Relaxed structures from a DFT study of these cases, among others:
- the reaction 1/2 F2(g) → F(surface) on Ru(0001), with a quarter layer of O in hcp hollows (2×2), after adsorbing 4.0 F per nm²
- the reaction F(g) → F(surface) on Ru(0001), with a quarter layer of O in hcp hollows (2×2), after adsorbing 4.0 F per nm²
- the reaction HF(g) → F(surface) + 1/2 H2(g) on Ru(0001), with a quarter layer of O in hcp hollows (2×2), after adsorbing 4.0 F per nm²
- the removal of one surface atom as RuF(g) on Ru(0001), with a quarter layer of O in hcp hollows (2×2), after adsorbing 4.0 F per nm²
- the removal of one surface atom as RuO2F2(g) on Ru(0001), with a quarter layer of O in hcp hollows (2×2), after adsorbing 4.0 F per nm²
- the removal of one surface atom as Ru(g) on Ru(0001), with a quarter layer of O in hcp hollows (2×2)
- the reaction 1/2 F2(g) → F(surface) on Ru(0001), with a quarter layer of O in hcp hollows (2×2), after adsorbing 7.9 F per nm²
- the reaction F(g) → F(surface) on Ru(0001), with a quarter layer of O in hcp hollows (2×2), after adsorbing 7.9 F per nm²

They can include metastable forms and reference structures, such as a clean host or a free molecule. Learned potentials proposed many of the starting structures, and made any amorphous part.

The surface at one coverage (F4O4Ru64), relaxed in r2SCAN+rVV10 with the first 32 atoms held:
72
Lattice="10.788 0 0 -5.394 9.3427 0 0 0 27" pbc="T T F"
Ru 0 1.557 2
Ru 2.697 1.557 2
Ru 5.394 1.557 2
Ru 8.091 1.557 2
Ru -1.348 3.893 2
Ru 1.349 3.893 2
Ru 4.046 3.893 2
Ru 6.743 3.893 2
Ru -2.697 6.229 2
Ru 0 6.229 2
Ru 2.697 6.229 2
Ru 5.394 6.229 2
Ru -4.045 8.564 2
Ru -1.348 8.564 2
Ru 1.349 8.564 2
Ru 4.046 8.564 2
Ru 1.349 0.779 4.126
Ru 4.045 0.779 4.126
Ru 6.743 0.779 4.126
Ru 9.44 0.779 4.126
Ru 0 3.114 4.126
Ru 2.697 3.114 4.126
Ru 5.394 3.114 4.126
Ru 8.091 3.114 4.126
Ru -1.348 5.45 4.126
Ru 1.349 5.45 4.126
Ru 4.046 5.45 4.126
Ru 6.743 5.45 4.126
Ru -2.697 7.786 4.126
Ru 0 7.786 4.126
Ru 2.697 7.786 4.126
Ru 5.394 7.786 4.126
Ru -0.004 1.559 6.214
Ru 5.39 1.559 6.214
Ru -2.701 6.231 6.214
Ru 2.693 6.231 6.214
Ru 2.695 1.546 6.283
Ru 8.089 1.546 6.283
Ru -1.34 3.9 6.283
Ru 1.335 3.9 6.283
Ru 4.054 3.9 6.283
Ru 6.729 3.9 6.283
Ru -0.002 6.218 6.283
Ru 5.392 6.218 6.283
Ru -4.037 8.571 6.283
Ru -1.362 8.572 6.283
Ru 1.357 8.571 6.283
Ru 4.032 8.572 6.283
Ru 2.694 3.116 8.318
Ru 8.088 3.116 8.318
Ru -0.003 7.787 8.318
Ru 5.391 7.787 8.318
Ru 1.431 0.731 8.352
Ru 3.958 0.73 8.352
Ru 6.825 0.731 8.352
Ru 9.352 0.73 8.352
Ru -0.003 3.214 8.352
Ru 5.392 3.214 8.352
Ru -1.267 5.402 8.353
Ru 1.26 5.402 8.352
Ru 4.128 5.402 8.352
Ru 6.655 5.402 8.352
Ru -2.699 7.885 8.352
Ru 2.695 7.885 8.352
O -0.004 1.559 9.446
O 5.39 1.559 9.446
O -2.701 6.23 9.446
O 2.693 6.23 9.446
F 2.697 3.114 10.23
F 8.088 3.111 10.23
F 0 7.787 10.23
F 5.391 7.786 10.23

The surface at one coverage (F8O4Ru64), relaxed in r2SCAN+rVV10 with the first 32 atoms held:
76
Lattice="10.788 0 0 -5.394 9.3427 0 0 0 27" pbc="T T F"
Ru 0 1.557 2
Ru 2.697 1.557 2
Ru 5.394 1.557 2
Ru 8.091 1.557 2
Ru -1.348 3.893 2
Ru 1.349 3.893 2
Ru 4.046 3.893 2
Ru 6.743 3.893 2
Ru -2.697 6.229 2
Ru 0 6.229 2
Ru 2.697 6.229 2
Ru 5.394 6.229 2
Ru -4.045 8.564 2
Ru -1.348 8.564 2
Ru 1.349 8.564 2
Ru 4.046 8.564 2
Ru 1.349 0.779 4.126
Ru 4.045 0.779 4.126
Ru 6.743 0.779 4.126
Ru 9.44 0.779 4.126
Ru 0 3.114 4.126
Ru 2.697 3.114 4.126
Ru 5.394 3.114 4.126
Ru 8.091 3.114 4.126
Ru -1.348 5.45 4.126
Ru 1.349 5.45 4.126
Ru 4.046 5.45 4.126
Ru 6.743 5.45 4.126
Ru -2.697 7.786 4.126
Ru 0 7.786 4.126
Ru 2.697 7.786 4.126
Ru 5.394 7.786 4.126
Ru -0.003 1.548 6.258
Ru 5.391 1.548 6.258
Ru 2.693 1.559 6.289
Ru 8.087 1.559 6.289
Ru -1.361 3.9 6.258
Ru 1.355 3.9 6.258
Ru 4.033 3.9 6.258
Ru 6.749 3.9 6.258
Ru -2.7 6.219 6.258
Ru -0.004 6.231 6.289
Ru 2.694 6.219 6.258
Ru 5.39 6.231 6.289
Ru -4.058 8.571 6.258
Ru -1.342 8.571 6.258
Ru 1.337 8.571 6.258
Ru 4.052 8.571 6.258
Ru 1.267 0.735 8.333
Ru 4.12 0.736 8.331
Ru 6.661 0.735 8.333
Ru 9.514 0.736 8.331
Ru -0.002 3.115 8.294
Ru 5.392 3.115 8.294
Ru 2.695 3.207 8.333
Ru 8.089 3.207 8.333
Ru -1.43 5.406 8.333
Ru 1.423 5.407 8.331
Ru 3.964 5.406 8.333
Ru 6.817 5.407 8.331
Ru -2.699 7.787 8.294
Ru 2.695 7.787 8.294
Ru -0.002 7.878 8.333
Ru 5.392 7.878 8.333
O 2.692 1.56 9.426
O 8.087 1.56 9.426
O -0.004 6.231 9.426
O 5.39 6.231 9.426
F 0 -0.001 9.968
F 5.394 -0.001 9.968
F -2.697 4.671 9.968
F 2.697 4.671 9.968
F 0.003 3.112 10.186
F 5.397 3.112 10.186
F -2.694 7.783 10.186
F 2.7 7.783 10.186

A gas (F4ORu), relaxed in r2SCAN+rVV10:
6
F4ORu
Ru 0.164 -0.004 0.003
O 1.774 -0.04 0.033
F -0.446 1.731 -0.019
F -0.524 -1.709 0.001
F -0.516 0.022 1.711
F -0.452 -0.001 -1.729

The surface at one coverage (F12O4Ru64, net moment 2.2 μB), relaxed in r2SCAN+rVV10 with the first 32 atoms held:
80
Lattice="10.788 0 0 -5.394 9.3427 0 0 0 27" pbc="T T F"
Ru 0 1.557 2
Ru 2.697 1.557 2
Ru 5.394 1.557 2
Ru 8.091 1.557 2
Ru -1.348 3.893 2
Ru 1.349 3.893 2
Ru 4.046 3.893 2
Ru 6.743 3.893 2
Ru -2.697 6.229 2
Ru 0 6.229 2
Ru 2.697 6.229 2
Ru 5.394 6.229 2
Ru -4.045 8.564 2
Ru -1.348 8.564 2
Ru 1.349 8.564 2
Ru 4.046 8.564 2
Ru 1.349 0.779 4.126
Ru 4.045 0.779 4.126
Ru 6.743 0.779 4.126
Ru 9.44 0.779 4.126
Ru 0 3.114 4.126
Ru 2.697 3.114 4.126
Ru 5.394 3.114 4.126
Ru 8.091 3.114 4.126
Ru -1.348 5.45 4.126
Ru 1.349 5.45 4.126
Ru 4.046 5.45 4.126
Ru 6.743 5.45 4.126
Ru -2.697 7.786 4.126
Ru 0 7.786 4.126
Ru 2.697 7.786 4.126
Ru 5.394 7.786 4.126
Ru -0.009 1.555 6.25
Ru 8.089 1.554 6.24
Ru 1.349 3.897 6.25
Ru -0.001 6.244 6.249
Ru -1.335 8.556 6.249
Ru 1.339 8.56 6.249
Ru 4.041 8.567 6.24
Ru 2.698 1.559 6.251
Ru 5.393 1.553 6.266
Ru -1.35 3.893 6.251
Ru 4.045 3.895 6.252
Ru 6.736 3.897 6.25
Ru -2.696 6.231 6.264
Ru 2.69 6.233 6.265
Ru 5.393 6.225 6.251
Ru -4.049 8.565 6.252
Ru 3.988 0.73 8.341
Ru 6.799 0.732 8.347
Ru 1.356 0.777 8.289
Ru 0.001 3.126 8.289
Ru 2.672 3.101 8.279
Ru 8.112 3.103 8.278
Ru 5.392 3.206 8.329
Ru -1.278 5.426 8.341
Ru 1.274 5.424 8.342
Ru 4.122 5.406 8.327
Ru 6.665 5.408 8.328
Ru 5.394 7.813 8.277
Ru -2.682 7.861 8.34
Ru 2.685 7.864 8.347
Ru 9.451 0.787 8.353
O 5.39 1.595 9.423
O -2.727 6.214 9.421
O 2.723 6.211 9.419
F -0.003 5.853 9.894
F -1.669 8.749 9.89
F 1.633 8.732 9.884
F 5.392 4.669 9.951
O 9.518 0.824 10.21
F 2.796 3.167 10.165
F 7.989 3.191 10.166
F 5.411 7.657 10.165
F 1.356 0.784 10.339
F 0.011 3.117 10.339
Ru -0.121 1.486 11.511
F 1.205 2.251 12.537
F 9.358 2.257 12.505
F 5.286 9.31 12.505

The surface at one coverage (F16O4Ru64, net moment 4.8 μB), relaxed in r2SCAN+rVV10 with the first 32 atoms held:
84
Lattice="10.788 0 0 -5.394 9.3427 0 0 0 27" pbc="T T F"
Ru 0 1.557 2
Ru 2.697 1.557 2
Ru 5.394 1.557 2
Ru 8.091 1.557 2
Ru -1.348 3.893 2
Ru 1.349 3.893 2
Ru 4.046 3.893 2
Ru 6.743 3.893 2
Ru -2.697 6.229 2
Ru 0 6.229 2
Ru 2.697 6.229 2
Ru 5.394 6.229 2
Ru -4.045 8.564 2
Ru -1.348 8.564 2
Ru 1.349 8.564 2
Ru 4.046 8.564 2
Ru 1.349 0.779 4.126
Ru 4.045 0.779 4.126
Ru 6.743 0.779 4.126
Ru 9.44 0.779 4.126
Ru 0 3.114 4.126
Ru 2.697 3.114 4.126
Ru 5.394 3.114 4.126
Ru 8.091 3.114 4.126
Ru -1.348 5.45 4.126
Ru 1.349 5.45 4.126
Ru 4.046 5.45 4.126
Ru 6.743 5.45 4.126
Ru -2.697 7.786 4.126
Ru 0 7.786 4.126
Ru 2.697 7.786 4.126
Ru 5.394 7.786 4.126
Ru 6.749 3.89 6.184
Ru 1.311 8.546 6.235
Ru -1.334 8.553 6.217
Ru 5.399 1.54 6.253
Ru -0.007 1.564 6.266
Ru 2.68 1.557 6.251
Ru 8.086 1.588 6.258
Ru -1.371 3.873 6.263
Ru 1.352 3.892 6.308
Ru 4.046 3.888 6.263
Ru -2.684 6.22 6.258
Ru 2.699 6.217 6.266
Ru 5.399 6.227 6.266
Ru 0.01 6.263 6.253
Ru -4.055 8.569 6.254
Ru 4.054 8.562 6.279
Ru 1.417 0.727 8.321
Ru 3.966 0.72 8.298
Ru 6.765 0.739 8.338
Ru 9.382 0.755 8.339
Ru 2.715 3.134 8.307
Ru 5.45 3.148 8.291
Ru 6.732 5.385 8.301
Ru -1.301 5.456 8.339
Ru 2.661 7.839 8.301
Ru 5.342 7.767 8.304
Ru -2.693 7.869 8.302
Ru -0.001 3.148 8.367
Ru 1.316 5.434 8.369
Ru 4.163 5.377 8.356
O 5.318 1.539 9.413
O -2.727 6.295 9.421
O 0.037 1.499 9.456
O 2.783 6.262 9.546
F -1.388 3.86 9.65
F 6.751 3.867 9.695
F 1.32 8.494 9.678
F 8.132 1.327 9.813
F 0.047 6.124 9.779
F -2.638 9.295 9.933
F 3.036 3.048 10.365
F 4.773 5.087 10.447
F 5.043 7.751 10.402
F 0.707 3.847 11.076
Ru 3.796 6.521 11.334
F 2.744 7.88 11.918
F 1.583 1.513 11.963
Ru 2.128 3.243 12.121
F 2.678 5.178 12.261
F 4.978 6.463 12.744
F 3.704 2.787 12.934
F 1.248 3.487 13.69

The surface at one coverage (F16O4Ru64, net moment 4.8 μB), relaxed in r2SCAN+rVV10 with the first 32 atoms held:
84
Lattice="10.788 0 0 -5.394 9.3427 0 0 0 27" pbc="T T F"
Ru 0 1.557 2
Ru 2.697 1.557 2
Ru 5.394 1.557 2
Ru 8.091 1.557 2
Ru -1.348 3.893 2
Ru 1.349 3.893 2
Ru 4.046 3.893 2
Ru 6.743 3.893 2
Ru -2.697 6.229 2
Ru 0 6.229 2
Ru 2.697 6.229 2
Ru 5.394 6.229 2
Ru -4.045 8.564 2
Ru -1.348 8.564 2
Ru 1.349 8.564 2
Ru 4.046 8.564 2
Ru 1.349 0.779 4.126
Ru 4.045 0.779 4.126
Ru 6.743 0.779 4.126
Ru 9.44 0.779 4.126
Ru 0 3.114 4.126
Ru 2.697 3.114 4.126
Ru 5.394 3.114 4.126
Ru 8.091 3.114 4.126
Ru -1.348 5.45 4.126
Ru 1.349 5.45 4.126
Ru 4.046 5.45 4.126
Ru 6.743 5.45 4.126
Ru -2.697 7.786 4.126
Ru 0 7.786 4.126
Ru 2.697 7.786 4.126
Ru 5.394 7.786 4.126
Ru 6.749 3.89 6.184
Ru 1.311 8.546 6.235
Ru -1.334 8.553 6.217
Ru 5.399 1.54 6.253
Ru -0.006 1.563 6.266
Ru 2.681 1.556 6.251
Ru 8.086 1.588 6.258
Ru -1.371 3.873 6.263
Ru 1.352 3.892 6.307
Ru 4.046 3.888 6.263
Ru -2.684 6.22 6.258
Ru 2.7 6.217 6.266
Ru 5.399 6.227 6.266
Ru 0.01 6.262 6.253
Ru -4.054 8.569 6.254
Ru 4.054 8.562 6.28
Ru 1.418 0.727 8.321
Ru 3.966 0.72 8.298
Ru 6.765 0.739 8.339
Ru 9.382 0.755 8.339
Ru 2.714 3.133 8.306
Ru 5.45 3.148 8.291
Ru 6.732 5.385 8.302
Ru -1.3 5.456 8.339
Ru 2.661 7.839 8.301
Ru 5.342 7.767 8.305
Ru -2.693 7.869 8.302
Ru -0.001 3.147 8.366
Ru 1.316 5.434 8.369
Ru 4.163 5.377 8.356
O 5.318 1.539 9.414
O -2.727 6.295 9.421
O 0.038 1.499 9.456
O 2.783 6.263 9.545
F -1.387 3.859 9.649
F 6.75 3.867 9.696
F 1.319 8.492 9.677
F 8.132 1.326 9.814
F 0.049 6.118 9.782
F -2.638 9.295 9.934
F 3.028 3.053 10.365
F 4.77 5.085 10.448
F 5.045 7.749 10.402
F 0.695 3.836 11.097
Ru 3.795 6.521 11.334
F 2.745 7.882 11.916
F 1.596 1.511 11.975
Ru 2.131 3.244 12.127
F 2.67 5.182 12.257
F 4.976 6.461 12.744
F 3.717 2.798 12.928
F 1.264 3.485 13.704

The surface at one coverage (F16O4Ru64, net moment 2.1 μB), relaxed in r2SCAN+rVV10 with the first 32 atoms held:
84
Lattice="10.788 0 0 -5.394 9.3427 0 0 0 27" pbc="T T F"
Ru 0 1.557 2
Ru 2.697 1.557 2
Ru 5.394 1.557 2
Ru 8.091 1.557 2
Ru -1.348 3.893 2
Ru 1.349 3.893 2
Ru 4.046 3.893 2
Ru 6.743 3.893 2
Ru -2.697 6.229 2
Ru 0 6.229 2
Ru 2.697 6.229 2
Ru 5.394 6.229 2
Ru -4.045 8.564 2
Ru -1.348 8.564 2
Ru 1.349 8.564 2
Ru 4.046 8.564 2
Ru 1.349 0.779 4.126
Ru 4.045 0.779 4.126
Ru 6.743 0.779 4.126
Ru 9.44 0.779 4.126
Ru 0 3.114 4.126
Ru 2.697 3.114 4.126
Ru 5.394 3.114 4.126
Ru 8.091 3.114 4.126
Ru -1.348 5.45 4.126
Ru 1.349 5.45 4.126
Ru 4.046 5.45 4.126
Ru 6.743 5.45 4.126
Ru -2.697 7.786 4.126
Ru 0 7.786 4.126
Ru 2.697 7.786 4.126
Ru 5.394 7.786 4.126
Ru 5.383 1.537 6.227
Ru 0.005 1.551 6.244
Ru 2.698 1.551 6.231
Ru -1.339 3.904 6.246
Ru 1.359 3.886 6.232
Ru 4.049 3.906 6.234
Ru 6.728 3.903 6.236
Ru -0.017 6.226 6.224
Ru -4.049 8.563 6.247
Ru -1.353 8.562 6.208
Ru 8.032 1.528 6.288
Ru -2.695 6.229 6.258
Ru 2.683 6.208 6.252
Ru 5.394 6.241 6.261
Ru 1.287 8.555 6.261
Ru 4.034 8.55 6.25
Ru 4.036 0.71 8.327
Ru 1.395 0.776 8.277
Ru 9.467 0.767 8.302
O 7.579 1.318 8.262
Ru 0.049 3.139 8.28
Ru 2.708 3.08 8.257
Ru 5.399 3.225 8.303
Ru 8.13 3.188 8.28
Ru 1.277 5.385 8.329
Ru 4.138 5.415 8.326
Ru 6.673 5.415 8.326
Ru -1.262 5.451 8.341
Ru -2.671 7.874 8.329
Ru 5.394 7.866 8.296
F 0.745 8.579 8.321
Ru 2.769 7.795 8.392
O 2.699 6.099 9.416
O -2.724 6.245 9.41
F 5.3 1.673 9.585
F 5.405 4.71 9.945
F 0.008 5.87 9.88
F -1.658 8.756 9.875
F 2.862 3.149 10.14
F 8.103 3.389 10.168
F 1.439 0.732 10.31
O 9.563 0.949 10.286
F 0.107 3.146 10.337
F 5.362 7.851 10.339
F 2.571 8.394 10.369
Ru 0.086 1.59 11.56
Ru 4.055 8.866 11.571
F 3.861 7.258 12.413
F 1.5 2.304 12.456
F -1.108 2.466 12.648
F 8.217 0.325 12.677
F 0.129 0.041 12.822

The surface at one coverage (F24O4Ru64), relaxed in r2SCAN+rVV10 with the first 32 atoms held:
92
Lattice="10.788 0 0 -5.394 9.3427 0 0 0 27" pbc="T T F"
Ru 0 1.557 2
Ru 2.697 1.557 2
Ru 5.394 1.557 2
Ru 8.091 1.557 2
Ru -1.348 3.893 2
Ru 1.349 3.893 2
Ru 4.046 3.893 2
Ru 6.743 3.893 2
Ru -2.697 6.229 2
Ru 0 6.229 2
Ru 2.697 6.229 2
Ru 5.394 6.229 2
Ru -4.045 8.564 2
Ru -1.348 8.564 2
Ru 1.349 8.564 2
Ru 4.046 8.564 2
Ru 1.349 0.779 4.126
Ru 4.045 0.779 4.126
Ru 6.743 0.779 4.126
Ru 9.44 0.779 4.126
Ru 0 3.114 4.126
Ru 2.697 3.114 4.126
Ru 5.394 3.114 4.126
Ru 8.091 3.114 4.126
Ru -1.348 5.45 4.126
Ru 1.349 5.45 4.126
Ru 4.046 5.45 4.126
Ru 6.743 5.45 4.126
Ru -2.697 7.786 4.126
Ru 0 7.786 4.126
Ru 2.697 7.786 4.126
Ru 5.394 7.786 4.126
Ru -0.012 1.559 6.244
Ru 2.7 1.553 6.205
Ru 5.327 1.597 6.246
Ru 8.102 1.555 6.213
Ru -1.336 3.882 6.214
Ru 1.341 3.903 6.246
Ru 4.038 3.899 6.186
Ru 0.011 6.226 6.213
Ru 2.685 6.23 6.244
Ru 5.397 6.225 6.205
Ru -2.764 6.269 6.246
Ru -4.053 8.57 6.186
Ru 1.361 8.553 6.214
Ru 4.038 8.574 6.246
Ru 6.679 3.928 6.252
Ru -1.412 8.599 6.252
Ru 6.805 0.741 8.224
Ru -1.286 5.413 8.224
Ru 1.338 0.799 8.332
Ru 9.418 0.793 8.283
F 5.022 1.759 8.32
Ru -0.006 3.119 8.274
Ru 2.676 3.11 8.328
Ru 8.157 3.076 8.256
F 6.381 4.117 8.325
Ru 1.327 5.464 8.283
Ru 4.035 5.471 8.332
F -3.069 6.431 8.32
Ru 0.066 7.748 8.256
Ru 2.691 7.79 8.274
Ru 5.373 7.782 8.328
F -1.71 8.788 8.325
O 3.825 4.018 9.474
O -4.266 8.69 9.474
F 2.432 1.71 9.799
F 5.129 6.381 9.799
F 6.733 0.756 10.223
F -1.358 5.427 10.223
F 0.032 3.133 10.342
F 8.063 3.14 10.303
F -0.028 7.811 10.303
F 2.729 7.804 10.342
F 9.49 0.751 10.375
F 1.399 5.422 10.375
Ru 8.081 0.044 11.555
Ru -0.01 4.715 11.555
F 5.734 3.089 11.688
F -2.357 7.761 11.688
F 4.589 0.501 11.808
F 7.286 5.172 11.808
Ru 7.457 3.382 12.201
Ru -0.634 8.053 12.201
O 7.833 1.583 12.409
O -0.258 6.255 12.409
F -1.395 3.768 12.631
F 1.248 3.872 12.602
F 1.302 8.44 12.631
F 3.945 8.543 12.602
F 7.045 3.649 13.948
F -1.046 8.321 13.948
